Pt_Ru in the first atomic plane of stepped Ru(10-15) was studied in rev-vdW-DF2 (remark: this method missed its lab check on pure metals), where its energy to replace one ruthenium atom with platinum using the elemental solids as reservoirs equals -0.83 eV and its E_segr from a like site at 3.9 Å depth to this site (negative if exothermic) equals -0.81 eV.
Within r2SCAN, an In atom (with a share of the trapped electrons; neighbours O at 2.13, 2.13 and 2.26 Å; nearest metal Zn at 2.71 Å; 2.75 Å from the defect) at interstitial H (charge -1; as a hydroxyl; nearest metals In at 2.5 Å, In at 2.6 Å, In at 2.8 Å, Zn at 2.8 Å and Ga at 3.0 Å) in amorphous phase of In-Ga-Zn-O with 1:1:2 cation stoichiometry (remark: a learned potential made the glass; metals trap two of the electrons, and in HSE06 such forms are almost never as stable as charge +1; includes a lasting rearrangement of the glass) is found to have an additional s electron count in the atom's sphere compared with its defect-free value of 0.21.
Within scalar-relativistic r2SCAN, an isolated neutral P–Sr atom pair (lowest state found, a positive value means Sr is the positive end of the dipole) is found to have a μ at 0.5 Å separation of 2.01 D, a μ at 0.6 Å separation of 3.85 D, a μ at 0.7 Å separation of 4.19 D, a μ at 0.8 Å separation of 3.73 D, a μ at 0.9 Å separation of 3.22 D and a μ at 1 Å separation of 3.01 D.
La-substituted wurtzite AlN (16.7% of all cation sites) with substitution limited to every second c-plane cation layer (supercell of Al40La8N48, σij = 0 for all components) was studied in r2SCAN+rVV10 (remark: this method missed its lab check), where its squared thickness-mode coupling factor k_t² equals 3.6 %.
Within ωB97M-V//ωB97X-D3(BJ), gaseous Rh(NMe2)3 (name: tris(dimethylamido)rhodium) is found to have a weight of Rh-centered 4d orbitals in the relaxed anion's excess-electron orbital of 55 %, a weight of N-centered 2p orbitals in the relaxed anion's excess-electron orbital of 28 %, a weight of H-centered 1s orbitals in the relaxed anion's excess-electron orbital of 7 % and a r_rms of the extra electron's orbital in the relaxed anion of 1.8 Å.
gaseous SiH(CH3)2(OCHO) was studied in ωB97X-D3(BJ), where its total dipole moment equals 1.24 D.
Within binary-encounter-Bethe (BEB) theory on Hartree-Fock orbitals with an ωB97M-V threshold, gaseous W(OH) (name: hydroxotungsten) (remark: not checked against measurements; Hartree-Fock's electronic state may differ from DFT's; a ground state's spin is unsure) is found to have a total ionization cross section at an incident electron energy of 50 eV of 7.21 Å², a total ionization cross section at an incident electron energy of 70 eV of 7.35 Å², a total ionization cross section at an incident electron energy of 100 eV of 7.04 Å², a total ionization cross section at an incident electron energy of 200 eV of 5.57 Å², a total ionization cross section at an incident electron energy of 500 eV of 3.30 Å² and a total ionization cross section at an incident electron energy of 1000 eV of 2.02 Å².
A Zn atom (bonded to 4 O at 1.91 to 2.07 Å) in amorphous In-Ga-Zn oxide (In:Ga:Zn = 5:1:3) (defect-free, quenched sample 1) was studied in r2SCAN with semicore states (remark: such values missed their lab check; a learned potential made the glass), where its ⁶⁷Zn quadrupole coupling constant (C_Q) equals -23.4 MHz.
Within transition-state theory on rev-vdW-DF2//r2SCAN+rVV10, the reaction CH3* + H* → CH4(g) (recombinative desorption) at the two atoms of one dimer (Ge-CH3 and Ge-H) on Si(001)-(2×1) with all other surface sites capped by H (periodic surface cell, 2.36 nm²) (remark: r2SCAN+rVV10 missed its lab check on barriers) is found to have a decadic logarithm of the kinetic constant for passing over the barrier, k in s⁻¹, at 400 °C of -2.9, a decadic logarithm of the kinetic constant for passing over the barrier, k in s⁻¹, at 600 °C of 0.8, a decadic logarithm of the kinetic constant for passing over the barrier, k in s⁻¹, at 800 °C of 3.2 and a decadic logarithm of the kinetic constant for passing over the barrier, k in s⁻¹, at 1000 °C of 4.9.
monoclinic (P21/c) HfO2 with La on 12.5% of the cation sites and compensating vacancies on 3.12% of the O sites, with the dopants clustered on neighbouring sites (supercell of Hf28La4O62, σij = 0 for all components) was studied in PBEsol (remark: not checked against measurements), where its calculated energy band gap (counting any defect levels) equals 3.79 eV.
the aqueous oxidation of the Si-Si bond of SiF3-SiH3 (a cluster model of silicon) by peracetic acid (3 further explicit waters, etchant at 1 mol/L, multistep oxidation) was studied in ωB97M-V/C-PCM//B3LYP-D4 (remark: this method missed its lab check; the change with temperature is unreliable), where its base-10 logarithm of the per-bond Eyring rate in s⁻¹ at 80 °C and an etchant concentration of 1 mol L⁻¹ equals 2.0.
Within r2SCAN, monoclinic Hf0.5Zr0.5O2, space group P21/c, doped with beryllium (3.12% of cation sites) and containing 1.56% compensating oxygen vacancies (Zr16Hf15BeO63 SQS supercell, one configuration, matched to the polar phase's (001) plane at +2% biaxial strain, own lowest-energy orientation) (remark: not checked against measurements) is found to have a min(apc, bpc, cpc) of 5.138 Å, a middle pseudocubic lattice parameter of 5.150 Å and a largest pseudocubic lattice parameter of 5.366 Å.